Computed values

amorphous InGaZnO_x (In/Ga/Zn molar ratio 2/3/1), O atom (neighbours Ga at 1.89 Å (which has 5 O), Zn at 2.12 Å (5 O), In at 2.24 Å (6 O), In at 2.33 Å (6 O)), quenched structure 3, no defects by r²SCAN (remark: not checked against measurements; a learned potential made the glass) → initial-state O 1s binding-energy shift (relative to its element's mean in the defect-free film) -0.55 eV
amorphous In-Ga-Zn oxide (In:Ga:Zn = 1:4:1), O atom (bonded to 1 In and 2 Ga; 2.71 Å from the defect) at an O vacancy holding one H (charge +1; as H on metal; the missing O was bonded to 1 In and 2 Ga; nearest metals Ga at 2.1 Å, In at 2.5 Å, Ga at 2.6 Å, Ga at 3.2 Å and Ga at 3.4 Å) by r²SCAN (remark: not checked against measurements; a learned potential made the glass; without the cell's charged background, about 0.2 eV higher per unit of positive charge; with the core hole its sign may differ) → initial-state O 1s binding-energy shift (relative to its element's mean in the defect-free film) -0.69 eV, initial-state O 1s binding-energy shift (relative to the same atom without the defect) 0.13 eV
amorphous InGaZnO_x (In/Ga/Zn molar ratio 1/3/6), O vacancy holding two H (charge 0) by r²SCAN (remark: not checked against measurements; a learned potential made the glass; with the core hole its sign may differ; some sites include a lasting rearrangement of the glass) → initial-state O 1s binding-energy shift (averaged over the O within 4 Å of the defect, relative to the same atoms without it, mean over 8 sites) 0.00 eV, initial-state O 1s binding-energy shift (averaged over the O within 4 Å of the defect, relative to the same atoms without it, lowest of 8 sites) -0.07 eV, initial-state O 1s binding-energy shift (averaged over the O within 4 Å of the defect, relative to the same atoms without it, highest of 8 sites) 0.08 eV, scatter (1σ) of the initial-state O 1s binding-energy shift (among 8 sites, each averaged over the O within 4 Å of the defect, relative to the same atoms without it) 0.05 eV
amorphous Ga-Zn oxide (Ga:Zn = 5:1), O atom (bonded to 1 Ga and 2 Zn; 2.66 Å from the defect) at interstitial H (charge -1; as H on metal; nearest metals Ga at 1.6 Å, Zn at 2.2 Å, Zn at 2.8 Å, Ga at 2.9 Å and Ga at 3.0 Å) by r²SCAN (remark: not checked against measurements; a learned potential made the glass; usually not the lowest form at this charge; without the cell's charged background, about 0.2 eV higher per unit of positive charge; with the core hole its sign may differ) → initial-state O 1s binding-energy shift (relative to its element's mean in the defect-free film) -0.41 eV, initial-state O 1s binding-energy shift (relative to the same atom without the defect) 0.04 eV
amorphous InGaZnO_x (In/Ga/Zn molar ratio 3/2/1), O atom (bonded to 3 In and 1 Ga; 3.69 Å from the defect) at interstitial H (charge +1; as a hydroxyl; nearest metals In at 2.4 Å, In at 2.6 Å, Ga at 3.0 Å, In at 3.1 Å and In at 3.3 Å) by r²SCAN (remark: not checked against measurements; a learned potential made the glass; without the cell's charged background, about 0.2 eV higher per unit of positive charge; with the core hole its sign may differ) → initial-state O 1s binding-energy shift (relative to its element's mean in the defect-free film) -0.24 eV, initial-state O 1s binding-energy shift (relative to the same atom without the defect) -0.01 eV
amorphous indium zinc oxide with an atomic In:Zn ratio of 1:2, O atom (bonded to 2 In and 2 Zn; 3.19 Å from the defect) at interstitial H (charge -1; as a hydroxyl; nearest metals Zn at 2.4 Å, In at 2.5 Å, Zn at 2.6 Å, In at 2.7 Å and Zn at 2.7 Å) by r²SCAN (remark: not checked against measurements; a learned potential made the glass; it may ionize in a larger cell; metals trap two of the electrons, and in HSE06 such forms are almost never as stable as charge +1; without the cell's charged background, about 0.2 eV higher per unit of positive charge; with the core hole its sign may differ) → initial-state O 1s binding-energy shift (relative to its element's mean in the defect-free film) -0.59 eV, initial-state O 1s binding-energy shift (relative to the same atom without the defect) -0.52 eV
amorphous In-Ga-Zn oxide (In:Ga:Zn = 5:1:3), O atom (bonded to 2 In and 1 Ga; 2.85 Å from the defect) at interstitial H (charge -1; as H on metal; nearest metals In at 2.0 Å, In at 2.0 Å, Zn at 2.6 Å, Zn at 3.0 Å and Ga at 3.2 Å) by r²SCAN (remark: not checked against measurements; a learned potential made the glass; usually not the lowest form at this charge; without the cell's charged background, about 0.2 eV higher per unit of positive charge; with the core hole its sign may differ) → initial-state O 1s binding-energy shift (relative to its element's mean in the defect-free film) -0.26 eV, initial-state O 1s binding-energy shift (relative to the same atom without the defect) -0.14 eV
amorphous gallium zinc oxide with an atomic Ga:Zn ratio of 1:1, O atom (bonded to 2 Ga and 1 Zn; 3.13 Å from the defect) at interstitial H (charge +1; as a hydroxyl; nearest metals Ga at 2.4 Å, Zn at 2.6 Å, Ga at 2.7 Å, Zn at 2.9 Å and Ga at 3.1 Å) by r²SCAN (remark: not checked against measurements; a learned potential made the glass; without the cell's charged background, about 0.2 eV higher per unit of positive charge; with the core hole its sign may differ) → initial-state O 1s binding-energy shift (relative to its element's mean in the defect-free film) 0.05 eV, initial-state O 1s binding-energy shift (relative to the same atom without the defect) 0.07 eV
amorphous In-Ga oxide (In:Ga = 1:5), O atom (bonded to 1 In and 2 Ga; to 2 In and 2 Ga without the defect; 2.34 Å from the defect) at interstitial H (charge +1; as a hydroxyl; nearest metals Ga at 2.4 Å, Ga at 2.5 Å, Ga at 2.9 Å, In at 3.0 Å and Ga at 3.1 Å) by r²SCAN (remark: not checked against measurements; a learned potential made the glass; includes a lasting rearrangement of the glass; without the cell's charged background, about 0.2 eV higher per unit of positive charge; with the core hole its sign may differ) → initial-state O 1s binding-energy shift (relative to its element's mean in the defect-free film) -0.08 eV, initial-state O 1s binding-energy shift (relative to the same atom without the defect) -0.52 eV
amorphous gallium zinc oxide with an atomic Ga:Zn ratio of 1:2, O atom (bonded to 1 Ga and 3 Zn; 3.77 Å from the defect) at an O vacancy holding one H (charge -1; as H on metal; the missing O was bonded to 1 Ga and 3 Zn; nearest metals Ga at 1.7 Å, Zn at 1.9 Å, Zn at 2.1 Å, Zn at 2.3 Å and Ga at 3.5 Å) by r²SCAN (remark: not checked against measurements; a learned potential made the glass; metals trap two of the electrons, and in HSE06 such forms are almost never as stable as charge +1; without the cell's charged background, about 0.2 eV higher per unit of positive charge; with the core hole its sign may differ) → initial-state O 1s binding-energy shift (relative to its element's mean in the defect-free film) 0.15 eV, initial-state O 1s binding-energy shift (relative to the same atom without the defect) -0.06 eV
low-density amorphous InGaZnO$_4$ (5.53 g/cm³), O atom (bonded to 2 Ga and 1 Zn; 2.56 Å from the defect) at an O vacancy holding two H (charge 0; as two H on metals; the missing O was bonded to 3 In and 1 Ga; nearest metals Ga at 1.9 Å, In at 2.3 Å, In at 2.4 Å, In at 2.8 Å and Zn at 3.3 Å) by r²SCAN (remark: not checked against measurements; a learned potential made the glass; includes a lasting rearrangement of the glass; with the core hole its sign may differ) → initial-state O 1s binding-energy shift (relative to its element's mean in the defect-free film) -0.01 eV, initial-state O 1s binding-energy shift (relative to the same atom without the defect) -0.27 eV
amorphous gallium zinc oxide with an atomic Ga:Zn ratio of 2:1, O atom (bonded to 2 Ga and 1 Zn; 3.06 Å from the defect) at interstitial H (charge -1; as a hydroxyl; nearest metals Ga at 2.5 Å, Zn at 2.5 Å, Ga at 2.5 Å, Ga at 2.7 Å and Ga at 2.8 Å) by r²SCAN (remark: not checked against measurements; a learned potential made the glass; metals trap two of the electrons; without the cell's charged background, about 0.2 eV higher per unit of positive charge; with the core hole its sign may differ) → initial-state O 1s binding-energy shift (relative to its element's mean in the defect-free film) 0.05 eV, initial-state O 1s binding-energy shift (relative to the same atom without the defect) -0.22 eV
glassy In$_2$O$_3$, O atom (bonded to 3 In; 2.72 Å from the defect) at interstitial H (charge +1; as a hydroxyl; nearest metals In at 2.6 Å, In at 2.7 Å, In at 2.8 Å, In at 2.9 Å and In at 2.9 Å) by r²SCAN (remark: not checked against measurements; a learned potential made the glass; without the cell's charged background, about 0.2 eV higher per unit of positive charge; with the core hole its sign may differ) → initial-state O 1s binding-energy shift (relative to its element's mean in the defect-free film) -0.34 eV, initial-state O 1s binding-energy shift (relative to the same atom without the defect) -0.10 eV
amorphous InGaZnO_x (In/Ga/Zn molar ratio 4/2/3), O atom (bonded to 2 In, 1 Ga and 1 Zn; to 1 In, 1 Ga and 1 Zn without the defect; 3.39 Å from the defect) at an O vacancy (charge 0; the missing O was bonded to 1 In, 1 Ga and 1 Zn; nearest metals Ga at 1.7 Å, Zn at 1.9 Å, In at 2.4 Å, Zn at 3.0 Å and Zn at 3.5 Å) by r²SCAN (remark: not checked against measurements; a learned potential made the glass; with the core hole its sign may differ) → initial-state O 1s binding-energy shift (relative to its element's mean in the defect-free film) -0.15 eV, initial-state O 1s binding-energy shift (relative to the same atom without the defect) -0.06 eV
amorphous indium zinc oxide with an atomic In:Zn ratio of 1:1, O atom (bonded to 2 In and 3 Zn; to 2 In and 2 Zn without the defect; 3.10 Å from the defect) at interstitial H (charge +1; as a hydroxyl; nearest metals In at 2.6 Å, In at 2.7 Å, In at 2.8 Å, Zn at 3.0 Å and In at 3.1 Å) by r²SCAN (remark: not checked against measurements; a learned potential made the glass; without the cell's charged background, about 0.2 eV higher per unit of positive charge; with the core hole its sign may differ) → initial-state O 1s binding-energy shift (relative to its element's mean in the defect-free film) 0.09 eV, initial-state O 1s binding-energy shift (relative to the same atom without the defect) 0.17 eV
amorphous indium zinc oxide with an atomic In:Zn ratio of 5:1, O atom (bonded to 2 In and 1 Zn; to 2 In and 2 Zn without the defect; 2.58 Å from the defect) at an O vacancy with one H 2.1 Å away (charge -1; as H on metal; the missing O was bonded to 3 In; the metals nearest to the vacant site are In at 1.7 Å, In at 1.8 Å, In at 2.2 Å, In at 3.6 Å and In at 3.9 Å) by r²SCAN (remark: not checked against measurements; a learned potential made the glass; the structure isn't a minimum in HSE06; metals trap two of the electrons, and in HSE06 such forms are almost never as stable as charge +1; without the cell's charged background, about 0.2 eV higher per unit of positive charge; with the core hole its sign may differ) → initial-state O 1s binding-energy shift (relative to its element's mean in the defect-free film) -0.15 eV, initial-state O 1s binding-energy shift (relative to the same atom without the defect) -0.25 eV